First-principles data

MoTc2Si in #123, spin-orbit: if heavy | r2SCAN with the coupling to phonons | linear specific heat coefficient γ_el (r2SCAN, incl. any SOC correction) 9.93 mJ/(mol K²)